Relaxed structures from a DFT study of a free-standing 0.95 nm diameter [0001] nanowire of VSi2 (P6222); 36 atoms per repeat

They can include metastable forms, forms that only their symmetry keeps from distorting, and reference structures, such as a clean host or a free molecule. Many lattices were held, and may come from another functional.

A wire (24 Si and 12 V atoms), relaxed in PBEsol:
36
Lattice="6.3219 0 0 0 20.2 0 0 -10.1 17.4937" pbc="T F F"
V 5.133 5.469 4.699
Si 3.049 4.283 4.985
Si 1.074 6.214 5.023
Si 5.123 3.106 5.761
Si 5.248 7.693 5.877
V 3.161 6.44 6.34
V 2.96 2.148 6.366
V 0.971 4.075 6.411
V 1.189 8.346 6.36
Si 4.759 0.833 7.138
Si 5.254 5.329 7.122
Si 3.273 8.692 7.53
Si 0.858 1.783 7.64
Si 3.101 4.231 7.65
Si 1.067 6.318 7.693
V 5.168 3.137 8.376
V 5.351 7.56 8.423
Si 3.088 1.879 8.894
Si 3.221 6.409 8.908
Si 1.199 8.608 8.938
Si 1.02 4.128 8.951
Si 5.465 0.764 9.377
Si 5.302 5.335 9.648
V 3.362 8.563 10.07
V 1.016 1.988 10.191
V 3.161 4.213 10.196
V 1.154 6.328 10.218
Si 5.219 3.019 10.991
Si 5.464 7.642 11.022
Si 2.922 2.038 11.616
Si 1.103 4.122 11.628
Si 3.234 6.508 11.566
Si 1.563 8.552 11.594
V 5.306 5.331 12.121
Si 3.4 4.071 12.79
Si 0.857 6.647 12.774

A wire (24 Si and 12 V atoms), relaxed in r2SCAN:
36
Lattice="6.3219 0 0 0 20.2 0 0 -10.1 17.4937" pbc="T F F"
V 5.11 5.504 4.691
Si 3.052 4.28 4.97
Si 1.077 6.189 5.011
Si 5.118 3.122 5.757
Si 5.245 7.716 5.892
V 2.958 2.15 6.347
V 3.161 6.438 6.343
V 1.212 8.336 6.326
V 0.973 4.065 6.414
Si 4.719 0.81 7.135
Si 5.258 5.329 7.121
Si 3.27 8.706 7.526
Si 0.892 1.791 7.65
Si 3.105 4.231 7.656
Si 1.064 6.319 7.693
V 5.176 3.124 8.376
V 5.349 7.563 8.434
Si 3.087 1.874 8.882
Si 3.217 6.404 8.911
Si 1.204 8.603 8.922
Si 1.022 4.132 8.957
Si 5.551 0.7 9.281
Si 5.3 5.326 9.647
V 3.364 8.578 10.06
V 1.024 1.976 10.191
V 3.161 4.204 10.212
V 1.146 6.334 10.23
Si 5.232 3.012 11.009
Si 5.43 7.629 11.021
Si 1.09 4.11 11.642
Si 3.234 6.521 11.566
Si 1.603 8.566 11.613
Si 2.879 2.047 11.676
V 5.297 5.336 12.131
Si 3.443 4.015 12.812
Si 0.771 6.762 12.781

A wire (24 Si and 12 V atoms, net moment 2.6 μB), relaxed in r2SCAN:
36
Lattice="6.3219 0 0 0 20.2 0 0 -10.1 17.4937" pbc="T F F"
V 5.198 5.418 4.597
Si 3.019 4.299 5.015
Si 1.147 6.254 5.02
Si 5.2 3.019 5.789
Si 5.204 7.691 5.839
V 3.178 6.427 6.339
V 2.975 2.108 6.389
V 0.993 4.086 6.41
V 1.12 8.505 6.403
Si 4.888 0.778 7.003
Si 5.273 5.333 7.107
Si 0.786 1.735 7.529
Si 3.35 8.663 7.491
Si 3.139 4.242 7.67
Si 1.087 6.322 7.672
V 5.202 3.126 8.334
V 5.374 7.565 8.381
Si 1.045 4.141 8.94
Si 3.208 6.424 8.89
Si 3.255 1.874 9.009
Si 1.132 8.611 9.02
Si 5.508 0.706 9.298
Si 5.29 5.313 9.602
V 3.332 8.627 10.085
V 1.086 1.966 10.181
V 1.127 6.312 10.226
V 3.157 4.282 10.27
Si 5.155 2.863 10.869
Si 5.474 7.65 10.968
Si 1.521 8.571 11.647
Si 3.019 2.043 11.692
Si 1.109 4.209 11.732
Si 3.123 6.53 11.656
V 5.194 5.298 12.107
Si 0.723 6.709 12.791
Si 3.205 4.1 12.916
